Q: What does HSE06 (partly with r²SCAN force constants) + T-matrix and Boltzmann transport give for P on Al's site in wurtzite AlN [P63mc] (charge +2, no free-carrier scattering, 1e20 defects/cm³) (remark: the same calculation in r2SCAN missed its lab check on dopants that give free carriers)?
A: The ⟨τ$_{ph}$-def⁻¹⟩ at 2 THz (mass difference only) is 0.0026 ns⁻¹, the ⟨τ$_{ph}$-def⁻¹⟩ at 3 THz (mass difference only) is 0.014 ns⁻¹, the ⟨τ$_{ph}$-def⁻¹⟩ at 4 THz (mass difference only) is 0.049 ns⁻¹, the ⟨τ$_{ph}$-def⁻¹⟩ at 6 THz (mass difference only) is 0.38 ns⁻¹, the ⟨τ$_{ph}$-def⁻¹⟩ at 8 THz (mass difference only) is 2.4 ns⁻¹ and the ⟨τ$_{ph}$-def⁻¹⟩ at 12 THz (mass difference only) is 2.9 ns⁻¹.

Task: estimate the r²SCAN+rVV10 result for the reaction MoF6 → MoF5* + F* at a full inhibitor layer of acetic acid (bound by AcOH + OH* → C2H3O2* + H2O; 5.4 per nm²), less one molecule per cell, on amorphous Al$_2$O$_3$ with 7.2 OH/nm² (1.11 nm² supercell) (remark: one patch of a glass that a learned potential made; the reference layer relaxed to a lower form; the slab has a lower form).
Answer: Bader charge on the reacting Al atom in the transition state 2.60 e, Bader charge on the reacting O atom in the transition state -1.33 e, Bader charge on the reacting Mo atom in the transition state 3.14 e and Bader charge on the reacting F atom in the transition state -0.83 e

Task: estimate the DFT (PBEsol) result for the band of the Si-O stretch of OH bonded to Si (mixed with the motion of the slab's own bonds; bend of OH bonded to Si; 2 modes per cell) at the reacting site after the step O-H* + SiH2I2 → O-SiH2I* + HI on hydroxylated (101) face of α-cristobalite SiO$_2$ with 4.9 OH nm⁻² present as single silanols (cell area 1.6 nm²) (remark: not checked against measurements; the product may have lower forms; rough, from few k-points).
Answer: sum of the two in-plane components of the infrared intensity per cell 39 km/mol

Q: What does LAK + a wind-force scattering model give for the jump of one host Si atom into a neighboring Si vacancy in HfSi [Pnma] (2.45 Å jump with fractional vector -0.09, 0.5, 0.28) (remark: the same calculation in r2SCAN missed its lab check; its sign is often wrong in transition metals)?
A: The K (= Z*$_w$·ρ, j ∥ jump direction, negative along the electron flow) is -109 micro-ohm cm.